First-principles data

With r2SCAN + transition-state theory, we obtain for interstitial hydrogen in amorphous indium gallium zinc oxide (In:Ga:Zn = 1:4:1) (sample-averaged value) (remark: a learned potential made the glass; the activation energy is too high, to judge by measurements) a log10 diffusion coefficient (cm²/s) of the defect with charge +1 at T = 100 °C of -19.3 and a log10 diffusion coefficient (cm²/s) of the defect with charge +1 at T = 200 °C of -15.5.
Calculations on hydrogen interstitial defect in a-Sn-Zn-O, Sn/Zn = 1/1 (N = 155 atoms, sample 6) with r2SCAN + transition-state theory (remark: a learned potential made the glass; the activation energy is too high, to judge by measurements on In-Ga-Zn oxides) yield a log10 diffusion coefficient (cm²/s) of the defect with charge +1 at T = 100 °C of -16.3, a log10 diffusion coefficient (cm²/s) of the defect with charge +1 at T = 200 °C of -13.1, a log10 diffusion coefficient (cm²/s) of the defect with charge +1 at T = 300 °C of -11.1 and a log10 diffusion coefficient (cm²/s) of the defect with charge +1 at T = 400 °C of -9.7.
With HSE06 (relaxed in HSE06) + transition-state theory with r2SCAN prefactors, we obtain for interstitial H in amorphous In-Si-Zn oxide (In:Si:Zn = 3:1:2) (145-atom sample no. 5) (remark: a learned potential made the glass; the activation energy is too high, to judge by measurements on In-Ga-Zn oxides; the highest saddle's energy is only estimated) a log10 diffusion coefficient (cm²/s) of the defect with charge +1 at T = 100 °C of -17.1, a log10 diffusion coefficient (cm²/s) of the defect with charge +1 at T = 200 °C of -13.8, a log10 diffusion coefficient (cm²/s) of the defect with charge +1 at T = 300 °C of -11.6 and a log10 diffusion coefficient (cm²/s) of the defect with charge +1 at T = 400 °C of -10.1.
With HISS + transition-state theory with r2SCAN prefactors, we obtain for interstitial hydrogen in amorphous indium hafnium zinc oxide (In:Hf:Zn = 3:1:2) (N = 145 atoms, sample 2) (remark: a learned potential made the glass; the activation energy is too high, to judge by measurements on In-Ga-Zn oxides) a log10 diffusion coefficient (cm²/s) of the defect with charge +1 at T = 100 °C of -17.7, a log10 diffusion coefficient (cm²/s) of the defect with charge +1 at T = 200 °C of -14.2, a log10 diffusion coefficient (cm²/s) of the defect with charge +1 at T = 300 °C of -12.0 and a log10 diffusion coefficient (cm²/s) of the defect with charge +1 at T = 400 °C of -10.3.
Calculations on interstitial H in amorphous InGaZnO4 (cooled at 270 K/ps) (168-atom sample no. 5) with HSE06 + transition-state theory with r2SCAN prefactors (remark: a learned potential made the glass; the activation energy is too high, to judge by measurements) yield a log₁₀ D_eff (cm² s⁻¹) at 100 °C, accounting for trapping in charge state -1, with the Fermi level at the conduction-band minimum of -14.2, a log₁₀ D_eff (cm² s⁻¹) at 200 °C, accounting for trapping in charge state -1, with the Fermi level at the conduction-band minimum of -11.6, a log₁₀ D_eff (cm² s⁻¹) at 300 °C, accounting for trapping in charge state -1, with the Fermi level at the conduction-band minimum of -10.0 and a log₁₀ D_eff (cm² s⁻¹) at 400 °C, accounting for trapping in charge state -1, with the Fermi level at the conduction-band minimum of -8.8.
Calculations on interstitial H in amorphous In-Ga-Mg oxide (In:Ga:Mg = 1:1:1) (mean over samples) with r2SCAN + transition-state theory (remark: a learned potential made the glass; the activation energy is too high, to judge by measurements on In-Ga-Zn oxides) yield a log10 diffusion coefficient (cm²/s) of the defect with charge +1 at T = 100 °C of -19.4, a log10 diffusion coefficient (cm²/s) of the defect with charge +1 at T = 200 °C of -15.5, a log10 diffusion coefficient (cm²/s) of the defect with charge +1 at T = 300 °C of -13.1 and a log10 diffusion coefficient (cm²/s) of the defect with charge +1 at T = 400 °C of -11.3.
With DD-PBE0 + transition-state theory with r2SCAN prefactors, we obtain for hydrogen interstitial defect in a-Ga-Zn-O, Ga/Zn = 1/2 (N = 156 atoms, sample 5) (remark: a learned potential made the glass; the activation energy is too high, to judge by measurements) a log₁₀ D_eff (cm² s⁻¹) at 100 °C, accounting for trapping in charge state -1, with the Fermi level at the conduction-band minimum of -31.4, a log₁₀ D_eff (cm² s⁻¹) at 200 °C, accounting for trapping in charge state -1, with the Fermi level at the conduction-band minimum of -25.2, a log₁₀ D_eff (cm² s⁻¹) at 300 °C, accounting for trapping in charge state -1, with the Fermi level at the conduction-band minimum of -21.1 and a log₁₀ D_eff (cm² s⁻¹) at 400 °C, accounting for trapping in charge state -1, with the Fermi level at the conduction-band minimum of -18.3.
With HISS + transition-state theory with r2SCAN prefactors, we obtain for interstitial H in amorphous In-Ga-Zn oxide (In:Ga:Zn = 3:1:1) (mean over samples) (remark: a learned potential made the glass; the activation energy is too high, to judge by measurements) a log₁₀ D_eff (cm² s⁻¹) at 100 °C, accounting for trapping in charge state -1, with the Fermi level at the conduction-band minimum of -18.8.
With HSE06 + transition-state theory with r2SCAN prefactors, we obtain for interstitial hydrogen in amorphous indium aluminum zinc oxide (In:Al:Zn = 3:1:2) (N = 154 atoms, sample 2) (remark: a learned potential made the glass; the activation energy is too high, to judge by measurements on In-Ga-Zn oxides) a log10 diffusion coefficient (cm²/s) of the defect with charge +1 at T = 100 °C of -19.0, a log10 diffusion coefficient (cm²/s) of the defect with charge +1 at T = 200 °C of -15.2, a log10 diffusion coefficient (cm²/s) of the defect with charge +1 at T = 300 °C of -12.8 and a log10 diffusion coefficient (cm²/s) of the defect with charge +1 at T = 400 °C of -11.1.
With HISS + transition-state theory with r2SCAN prefactors, we obtain for hydrogen interstitial defect in a-Sn-Zn-O, Sn/Zn = 1/2 (N = 154 atoms, sample 2) (remark: a learned potential made the glass; the activation energy is too high, to judge by measurements on In-Ga-Zn oxides) a log₁₀ D_eff (cm² s⁻¹) at 100 °C, accounting for trapping in charge state -1, with the Fermi level at the conduction-band minimum of -21.3, a log₁₀ D_eff (cm² s⁻¹) at 200 °C, accounting for trapping in charge state -1, with the Fermi level at the conduction-band minimum of -16.8, a log₁₀ D_eff (cm² s⁻¹) at 300 °C, accounting for trapping in charge state -1, with the Fermi level at the conduction-band minimum of -13.8 and a log₁₀ D_eff (cm² s⁻¹) at 400 °C, accounting for trapping in charge state -1, with the Fermi level at the conduction-band minimum of -11.7.
With HSE06 (relaxed in HSE06) + transition-state theory with r2SCAN prefactors, we obtain for vacant O site in amorphous In2O3 (sample-averaged value) (remark: a learned potential made the glass; not checked against measurements; some of HISS's saddles weren't converged) a log10 diffusion coefficient (cm²/s) of the defect with charge +2 at T = 100 °C of -17.3 and a log10 diffusion coefficient (cm²/s) of the defect with charge +2 at T = 200 °C of -13.8.